Simulation summary

With DFT (r2SCAN), we obtain for Na2AcNpO6 (P21/c) a calculated smallest direct gap of 1.39 eV and a calculated E$_{g}$ (with SOC) of 0.92 eV. Calculations on CaC2-type BaO$_{2}$ with hybrid DFT (HSE06) yield a calculated smallest direct gap of 3.82 eV and a calculated E$_{g}$ (with SOC) of 3.81 eV. Calculations on Cs2LiInP2 (Ibam) with r²SCAN+rVV10 yield a calculated smallest direct gap of 1.53 eV. With hybrid DFT (HSE06), we obtain for GdDyZn$_{2}$As$_{2}$O$_{2}$ (P4mm, no. 99) (remark: 4f levels left out) a calculated smallest direct gap of 1.75 eV. With hybrid DFT (HSE06), we obtain for KBiHg2F8 (Pmmm) a calculated smallest direct gap of 4.43 eV, a calculated E$_{g}$ (with SOC) of 3.92 eV and a calculated minimum direct band gap with spin-orbit coupling of 4.33 eV. Calculations on CsVCl14 (C2) with hybrid DFT (HSE06) yield a calculated smallest direct gap of 0.99 eV. Calculations on NaAlSi3O8 (Pc) with hybrid DFT (HSE06) yield a calculated smallest direct gap of 6.94 eV and a calculated E$_{g}$ (with SOC) of 6.94 eV. With hybrid DFT (HSE06), we obtain for K$_{2}$Tb$_{2}$ZrSe$_{6}$ (C2/m, no. 12) (remark: 4f levels left out) a calculated smallest direct gap of 2.67 eV. With hybrid DFT (HSE06), we obtain for UNa$_{2}$KBr$_{6}$ (R3, #146) a calculated smallest direct gap of 3.19 eV. Calculations on Cs$_{3}$Pb$_{2}$CdBr$_{9}$ (P$\bar{3}$m1, no. 164) with hybrid DFT (HSE06) yield a calculated smallest direct gap of 3.13 eV, a calculated E$_{g}$ (with SOC) of 2.40 eV and a calculated minimum direct band gap with spin-orbit coupling of 2.69 eV. With hybrid DFT (HSE06), we obtain for Tl$_{2}$VBr$_{5}$Cl (I4mm, no. 107) a calculated smallest direct gap of 1.57 eV and a calculated E$_{g}$ (with SOC) of 1.52 eV. Calculations on AuNpO$_{5}$ (C2/m, no. 12) with DFT (r2SCAN) yield a calculated smallest direct gap of 0.78 eV and a calculated E$_{g}$ (with SOC) of 0.52 eV.